MoNbTaW (No. 216), (110) surface plane, 4.5 Å film by rMS-RPBEl (remark: doubtful: it includes the strain energy of another functional's geometry) → surface energy 2.87 J/m²
SrZrPt2 (P4/mmm), (110) surface, 4.8 Å film by r2SCAN+SOC (remark: doubtful: it includes the strain energy of another functional's geometry) → surface energy 0.92 J/m²
CeSi2 (cerium disilicide) (No. 141), (110) surface plane, 5.7 Å film by MACE-MPA-0 (machine-learned potential) → surface energy 1.01 J/m²
K2Sn3Te5 (No. 12), (100) surface plane, 13.6 Å film by r2SCAN+SOC (remark: doubtful: it includes the strain energy of another functional's geometry) → surface energy 0.13 J/m²
O4TiV (No. 11), (001) surface plane, 17.9 Å film by HISS (remark: doubtful: it includes the strain energy of another functional's geometry) → surface energy 0.90 J/m²
AgPd2Sn (No. 225), (110) surface plane, 9.0 Å film by HSE12 (remark: doubtful: it includes the strain energy of another functional's geometry) → surface energy 1.03 J/m²
GdGa2 (P6/mmm), (11-20) surface, 8.4 Å film by MACE-MPA-0 (machine-learned potential) → surface energy 1.14 J/m²
GeNaP (No. 186), (10-10) surface plane, 12.5 Å film by PBEsol → surface energy 0.88 J/m²
Al3Cu4 (No. 160), (11-20) surface plane, 6.8 Å film by PBEsol → surface energy 1.35 J/m²
KRbS4Sb2 (No. 5), (100) surface plane, 15.2 Å film by r2SCAN → surface energy 0.24 J/m²
Bi2S3 (bismuth sulfide) (No. 167), (0001) surface plane, 9.3 Å film by LDA → surface energy 0.47 J/m²
MgZrSe2 (P63/mmc), (11-20) surface, 9.3 Å film by LDA (remark: doubtful: it includes the strain energy of another functional's geometry) → surface energy 1.30 J/m²
rock-salt scandium arsenide (No. 225), (001) surface plane, 16.2 Å film by HSE06 (remark: doubtful: it includes the strain energy of another functional's geometry) → surface energy 0.71 J/m²
Pb3SeTe2 (No. 59), (010) surface plane, 9.5 Å film by r2SCAN → surface energy 0.23 J/m²
PbS2 (Pnnm), (010) surface, 10.5 Å film by MACE-MPA-0 (machine-learned potential) → surface energy 0.20 J/m²
β-silver gallium oxide, (100) surface plane, 10.9 Å film by r2SCAN → surface energy 0.99 J/m²